amorphous 3:2:1 indium-gallium-zinc oxide, O atom (bonded to 4 In; 3.08 Å from the defect) at an O vacancy (charge 0; the missing O was bonded to 3 In and 1 Ga; nearest metals In at 1.9 Å, In at 2.1 Å, In at 2.4 Å, Ga at 2.4 Å and Ga at 3.7 Å) / DFT-r2SCAN (remark: not checked against measurements; a learned potential made the glass; it may ionize in a larger cell; with the core hole its sign may differ) / initial-state O 1s core-level shift (CLS) from the mean O binding energy in the defect-free film: -0.15 eV / initial-state contribution to the O 1s binding energy shift, referenced to the same atom with no defect present: -0.09 eV
amorphous In-Zn oxide (In:Zn = 1:5), O atom (bonded to 2 In and 2 Zn; 3.10 Å from the defect) at an O vacancy (charge +2; the missing O was bonded to 2 In and 2 Zn; nearest metals In at 2.4 Å, In at 2.5 Å, Zn at 2.6 Å, Zn at 2.6 Å and Zn at 3.4 Å) / DFT-r2SCAN (remark: not checked against measurements; a learned potential made the glass; without the cell's charged background, about 0.2 eV higher per unit of positive charge; with the core hole its sign may differ) / initial-state O 1s core-level shift (CLS) from the mean O binding energy in the defect-free film: 0.69 eV / initial-state contribution to the O 1s binding energy shift, referenced to the same atom with no defect present: 0.03 eV
amorphous ternary oxide containing indium and zinc in a mole ratio of 1 to 2, O atom (bonded to 2 In and 2 Zn; 3.64 Å from the defect) at interstitial H (charge +1; as a hydroxyl; nearest metals In at 2.5 Å, In at 2.5 Å, In at 2.6 Å, In at 2.7 Å and In at 3.5 Å) / DFT-r2SCAN (remark: not checked against measurements; a learned potential made the glass; includes a lasting rearrangement of the glass; without the cell's charged background, about 0.2 eV higher per unit of positive charge; with the core hole its sign may differ) / initial-state O 1s core-level shift (CLS) from the mean O binding energy in the defect-free film: 0.58 eV / initial-state contribution to the O 1s binding energy shift, referenced to the same atom with no defect present: 0.15 eV
amorphous 5:1:6 indium-gallium-zinc oxide, O atom (bonded to 2 In and 2 Zn; 3.39 Å from the defect) at an O vacancy (charge 0; the missing O was bonded to 1 In and 2 Zn; nearest metals In at 1.3 Å, Zn at 1.7 Å, Zn at 2.7 Å, Zn at 2.8 Å and Zn at 3.2 Å) / DFT-r2SCAN (remark: not checked against measurements; a learned potential made the glass; includes a lasting rearrangement of the glass; with the core hole its sign may differ) / initial-state O 1s core-level shift (CLS) from the mean O binding energy in the defect-free film: 0.15 eV / initial-state contribution to the O 1s binding energy shift, referenced to the same atom with no defect present: 0.11 eV
amorphous 2:1:3 indium-gallium-zinc oxide, O atom (neighbours Zn at 1.92 Å (which has 4 O), Zn at 1.93 Å (4 O), In at 2.08 Å (5 O); 2.77 Å from the defect) at an O vacancy holding one H (charge -1; as H on metal; the missing O was bonded to 3 In and 1 Zn; nearest metals In at 2.0 Å, In at 2.1 Å, Zn at 2.4 Å, Zn at 3.2 Å and Zn at 3.2 Å) / DFT-r2SCAN (remark: not checked against measurements; a learned potential made the glass; it may ionize in a larger cell; metals trap two of the electrons, and in HSE06 such forms are almost never as stable as charge +1; includes a lasting rearrangement of the glass; without the cell's charged background, about 0.2 eV higher per unit of positive charge; with the core hole its sign may differ) / initial-state O 1s core-level shift (CLS) from the mean O binding energy in the defect-free film: -0.97 eV / initial-state contribution to the O 1s binding energy shift, referenced to the same atom with no defect present: -0.73 eV
amorphous ternary oxide containing gallium and zinc in a mole ratio of 2 to 1, O atom (neighbours Ga at 1.87 Å (which has 4 O), Ga at 1.89 Å (4 O), Zn at 1.99 Å (4 O)), pristine structure from quench run 8 / DFT-r2SCAN (remark: not checked against measurements; a learned potential made the glass) / initial-state O 1s core-level shift (CLS) from the mean O binding energy in the defect-free film: 0.33 eV
amorphous 2:3:1 indium-gallium-zinc oxide, O vacancy holding two H (charge 0) / DFT-r2SCAN (remark: not checked against measurements; a learned potential made the glass; with the core hole its sign may differ; some sites include a lasting rearrangement of the glass) / initial-state O 1s ⟨E$_B$(with defect) − E$_B$(without defect)⟩ over the same O atoms within 4 Å of the defect (average of 8 sites): 0.00 eV / initial-state O 1s ⟨E$_B$(with defect) − E$_B$(without defect)⟩ over the same O atoms within 4 Å of the defect (minimum of 8 sites): -0.06 eV / maximum over 8 defect sites of the mean initial-state O 1s core-level binding-energy shift of O atoms within 4 Å of the defect, relative to the same atoms without the defect: 0.15 eV / spread (1σ) of the initial-state O 1s BE shift among 8 sites, each the average over O atoms within 4 Å of the defect, relative to the same atoms in the defect-free structure: 0.07 eV
amorphous ternary oxide containing gallium and zinc in a mole ratio of 1 to 5, O atom (bonded to 1 Ga and 2 Zn; to 1 Ga and 3 Zn without the defect; 3.53 Å from the defect) at an O vacancy (charge 0; the missing O was bonded to 4 Zn; nearest metals Zn at 1.5 Å, Zn at 1.7 Å, Zn at 2.4 Å, Zn at 2.9 Å and Zn at 3.0 Å) / DFT-r2SCAN (remark: not checked against measurements; a learned potential made the glass; includes a lasting rearrangement of the glass; with the core hole its sign may differ) / initial-state O 1s core-level shift (CLS) from the mean O binding energy in the defect-free film: 0.01 eV / initial-state contribution to the O 1s binding energy shift, referenced to the same atom with no defect present: 0.13 eV
amorphous ternary oxide containing indium and gallium in a mole ratio of 1 to 1, O atom (bonded to 3 In and 1 Ga; to 2 In and 1 Ga without the defect; 3.77 Å from the defect) at an O vacancy holding one H (charge +1; as H on metal; the missing O was bonded to 3 In and 1 Ga; nearest metals In at 2.0 Å, In at 2.1 Å, Ga at 2.4 Å, In at 2.6 Å and In at 3.8 Å) / DFT-r2SCAN (remark: not checked against measurements; a learned potential made the glass; without the cell's charged background, about 0.2 eV higher per unit of positive charge; with the core hole its sign may differ) / initial-state O 1s core-level shift (CLS) from the mean O binding energy in the defect-free film: 0.26 eV / initial-state contribution to the O 1s binding energy shift, referenced to the same atom with no defect present: 0.29 eV
amorphous In-Ga-Zn oxide (In:Ga:Zn = 1:1:2), O atom (bonded to 2 In and 2 Zn; 3.06 Å from the defect) at interstitial H (charge -1; as H on metal; nearest metals Zn at 1.7 Å, Zn at 1.8 Å, Zn at 2.8 Å, Zn at 3.0 Å and In at 3.0 Å) / DFT-r2SCAN (remark: not checked against measurements; a learned potential made the glass; usually not the lowest form at this charge; without the cell's charged background, about 0.2 eV higher per unit of positive charge; with the core hole its sign may differ) / initial-state O 1s core-level shift (CLS) from the mean O binding energy in the defect-free film: -0.20 eV / initial-state contribution to the O 1s binding energy shift, referenced to the same atom with no defect present: -0.02 eV
amorphous ternary oxide containing gallium and zinc in a mole ratio of 5 to 1, O atom (bonded to 2 Ga and 1 Zn; 3.30 Å from the defect) at interstitial H (charge -1; as a hydroxyl; nearest metals Ga at 2.4 Å, Ga at 2.6 Å, Zn at 2.7 Å, Ga at 3.0 Å and Ga at 3.2 Å) / DFT-r2SCAN (remark: not checked against measurements; a learned potential made the glass; metals trap two of the electrons; includes a lasting rearrangement of the glass; without the cell's charged background, about 0.2 eV higher per unit of positive charge; with the core hole its sign may differ) / initial-state O 1s core-level shift (CLS) from the mean O binding energy in the defect-free film: -0.36 eV / initial-state contribution to the O 1s binding energy shift, referenced to the same atom with no defect present: -0.03 eV
amorphous In-Ga-Zn oxide (In:Ga:Zn = 1:3:2), O atom (bonded to 1 In and 2 Ga; 2.79 Å from the defect) at an O vacancy holding one H (charge -1; as H on metal; the missing O was bonded to 2 Ga and 2 Zn; nearest metals Ga at 1.8 Å, Zn at 2.2 Å, Ga at 2.4 Å, Zn at 3.3 Å and Ga at 3.6 Å) / DFT-r2SCAN (remark: not checked against measurements; a learned potential made the glass; metals trap two of the electrons, and in HSE06 such forms are almost never as stable as charge +1; without the cell's charged background, about 0.2 eV higher per unit of positive charge; with the core hole its sign may differ) / initial-state O 1s core-level shift (CLS) from the mean O binding energy in the defect-free film: 0.09 eV / initial-state contribution to the O 1s binding energy shift, referenced to the same atom with no defect present: -0.03 eV
amorphous In-Zn oxide (In:Zn = 5:1), O atom (bonded to 4 In; 3.97 Å from the defect) at interstitial H (charge -1; as a hydroxyl; nearest metals Zn at 2.5 Å, In at 2.7 Å, In at 2.9 Å, In at 2.9 Å and In at 3.1 Å) / DFT-r2SCAN (remark: not checked against measurements; a learned potential made the glass; it may ionize in a larger cell; metals trap two of the electrons, and in HSE06 such forms are almost never as stable as charge +1; includes a lasting rearrangement of the glass; without the cell's charged background, about 0.2 eV higher per unit of positive charge; with the core hole its sign may differ) / initial-state O 1s core-level shift (CLS) from the mean O binding energy in the defect-free film: 0.04 eV / initial-state contribution to the O 1s binding energy shift, referenced to the same atom with no defect present: 0.20 eV
amorphous In-Zn oxide (In:Zn = 2:1), O atom (bonded to 3 In and 1 Zn; 3.88 Å from the defect) at interstitial H (charge -1; as H on metal; nearest metals In at 1.8 Å, In at 1.9 Å, In at 3.0 Å, In at 3.4 Å and Zn at 3.7 Å) / DFT-r2SCAN (remark: not checked against measurements; a learned potential made the glass; usually not the lowest form at this charge; includes a lasting rearrangement of the glass; without the cell's charged background, about 0.2 eV higher per unit of positive charge; with the core hole its sign may differ) / initial-state O 1s core-level shift (CLS) from the mean O binding energy in the defect-free film: 0.46 eV / initial-state contribution to the O 1s binding energy shift, referenced to the same atom with no defect present: -0.04 eV
am-Ga$_2$O$_3$, O atom (bonded to 3 Ga; 2.70 Å from the defect) at an O vacancy holding one H (charge +1; as H on metal; the missing O was bonded to 3 Ga; nearest metals Ga at 1.9 Å, Ga at 2.0 Å, Ga at 2.4 Å, Ga at 2.8 Å and Ga at 3.6 Å) / DFT-r2SCAN (remark: not checked against measurements; a learned potential made the glass; without the cell's charged background, about 0.2 eV higher per unit of positive charge; with the core hole its sign may differ) / initial-state O 1s core-level shift (CLS) from the mean O binding energy in the defect-free film: 0.83 eV / initial-state contribution to the O 1s binding energy shift, referenced to the same atom with no defect present: 0.23 eV
amorphous ternary oxide containing gallium and zinc in a mole ratio of 1 to 2, O atom (bonded to 1 Ga and 3 Zn; 3.68 Å from the defect) at interstitial H (charge -1; as a hydroxyl; nearest metals Zn at 2.3 Å, Zn at 2.4 Å, Zn at 2.6 Å, Zn at 2.7 Å and Ga at 3.0 Å) / DFT-r2SCAN (remark: not checked against measurements; a learned potential made the glass; metals trap two of the electrons, and in HSE06 such forms are almost never as stable as charge +1; includes a lasting rearrangement of the glass; without the cell's charged background, about 0.2 eV higher per unit of positive charge; with the core hole its sign may differ) / initial-state O 1s core-level shift (CLS) from the mean O binding energy in the defect-free film: 0.11 eV / initial-state contribution to the O 1s binding energy shift, referenced to the same atom with no defect present: 0.07 eV
amorphous In-Ga-Zn oxide (In:Ga:Zn = 1:4:1), O atom (bonded to 3 Ga; 2.96 Å from the defect) at interstitial H (charge +1; as a hydroxyl; nearest metals Ga at 2.3 Å, In at 2.5 Å, In at 2.5 Å, Ga at 2.6 Å and Ga at 2.8 Å) / DFT-r2SCAN (remark: not checked against measurements; a learned potential made the glass; without the cell's charged background, about 0.2 eV higher per unit of positive charge; with the core hole its sign may differ) / initial-state O 1s core-level shift (CLS) from the mean O binding energy in the defect-free film: 0.31 eV / initial-state contribution to the O 1s binding energy shift, referenced to the same atom with no defect present: 0.02 eV
amorphous In-Ga oxide (In:Ga = 2:1), O atom (bonded to 3 In; 3.24 Å from the defect) at an O vacancy holding two H (charge 0; as two H on metals; the missing O was bonded to 1 In and 2 Ga; nearest metals Ga at 2.0 Å, Ga at 2.1 Å, In at 2.4 Å, In at 2.9 Å and Ga at 3.6 Å) / DFT-r2SCAN (remark: not checked against measurements; a learned potential made the glass; with the core hole its sign may differ) / initial-state O 1s core-level shift (CLS) from the mean O binding energy in the defect-free film: 0.09 eV / initial-state contribution to the O 1s binding energy shift, referenced to the same atom with no defect present: -0.10 eV
amorphous 1:2:1 indium-gallium-zinc oxide, O atom (bonded to 2 Ga and 1 Zn; 3.79 Å from the defect) at an O vacancy (charge +2; the missing O was bonded to 1 In, 1 Ga and 1 Zn; nearest metals Zn at 2.5 Å, In at 2.8 Å, Ga at 2.9 Å, Ga at 3.2 Å and Zn at 3.3 Å) / DFT-r2SCAN (remark: not checked against measurements; a learned potential made the glass; without the cell's charged background, about 0.2 eV higher per unit of positive charge; with the core hole its sign may differ) / initial-state O 1s core-level shift (CLS) from the mean O binding energy in the defect-free film: 0.02 eV / initial-state contribution to the O 1s binding energy shift, referenced to the same atom with no defect present: -0.09 eV
am-InGaZnO$_4$, O atom (bonded to 1 Ga and 3 Zn; 2.44 Å from the defect) at an O vacancy with one H 2.4 Å away (charge -1; as H on metal; the missing O was bonded to 3 In and 1 Ga; the metals nearest to the vacant site are Ga at 1.4 Å, In at 1.9 Å, In at 2.1 Å, In at 2.5 Å and Ga at 3.4 Å) / DFT-r2SCAN (remark: not checked against measurements; a learned potential made the glass; it may ionize in a larger cell; metals trap two of the electrons, and in HSE06 such forms are almost never as stable as charge +1; without the cell's charged background, about 0.2 eV higher per unit of positive charge; with the core hole its sign may differ) / initial-state O 1s core-level shift (CLS) from the mean O binding energy in the defect-free film: 0.00 eV / initial-state contribution to the O 1s binding energy shift, referenced to the same atom with no defect present: -0.45 eV
amorphous 4:1:1 indium-gallium-zinc oxide, O atom (bonded to 2 In, 1 Ga and 1 Zn; to 2 In and 1 Zn without the defect; 2.53 Å from the defect) at interstitial H (charge -1; as H on metal; nearest metals Zn at 1.6 Å, In at 1.9 Å, Ga at 2.8 Å, In at 2.9 Å and Ga at 3.0 Å) / DFT-r2SCAN (remark: not checked against measurements; a learned potential made the glass; usually not the lowest form at this charge; includes a lasting rearrangement of the glass; without the cell's charged background, about 0.2 eV higher per unit of positive charge; with the core hole its sign may differ) / initial-state O 1s core-level shift (CLS) from the mean O binding energy in the defect-free film: 0.05 eV / initial-state contribution to the O 1s binding energy shift, referenced to the same atom with no defect present: 0.27 eV
amorphous 10:1:1 indium-gallium-zinc oxide, O atom (bonded to 3 In; 2.74 Å from the defect) at an O vacancy (charge +2; the missing O was bonded to 4 In; nearest metals In at 2.1 Å, In at 2.4 Å, In at 2.4 Å, In at 2.7 Å and In at 3.6 Å) / DFT-r2SCAN (remark: not checked against measurements; a learned potential made the glass; without the cell's charged background, about 0.2 eV higher per unit of positive charge; with the core hole its sign may differ) / initial-state O 1s core-level shift (CLS) from the mean O binding energy in the defect-free film: 0.16 eV / initial-state contribution to the O 1s binding energy shift, referenced to the same atom with no defect present: 0.28 eV
amorphous In-Ga-Zn oxide (In:Ga:Zn = 2:1:1), O atom (bonded to 2 In and 1 Ga; 2.61 Å from the defect) at an O vacancy with one H 2.6 Å away (charge -1; as H on metal; the missing O was bonded to 1 In, 1 Ga and 2 Zn; the metals nearest to the vacant site are Ga at 1.6 Å, In at 1.7 Å, Zn at 2.2 Å, Zn at 2.3 Å and Zn at 3.6 Å) / DFT-r2SCAN (remark: not checked against measurements; a learned potential made the glass; metals trap two of the electrons, and in HSE06 such forms are almost never as stable as charge +1; without the cell's charged background, about 0.2 eV higher per unit of positive charge; with the core hole its sign may differ) / initial-state O 1s core-level shift (CLS) from the mean O binding energy in the defect-free film: -0.41 eV / initial-state contribution to the O 1s binding energy shift, referenced to the same atom with no defect present: 0.08 eV
amorphous 2:1:2 indium-gallium-zinc oxide, O atom (bonded to 2 In and 1 Zn; 3.86 Å from the defect) at an O vacancy (charge +2; the missing O was bonded to 1 In, 1 Ga and 1 Zn; nearest metals Ga at 1.9 Å, Zn at 2.0 Å, In at 2.6 Å, Ga at 3.3 Å and Ga at 3.3 Å) / DFT-r2SCAN (remark: not checked against measurements; a learned potential made the glass; includes a lasting rearrangement of the glass; without the cell's charged background, about 0.2 eV higher per unit of positive charge; with the core hole its sign may differ) / initial-state O 1s core-level shift (CLS) from the mean O binding energy in the defect-free film: -0.12 eV / initial-state contribution to the O 1s binding energy shift, referenced to the same atom with no defect present: -0.24 eV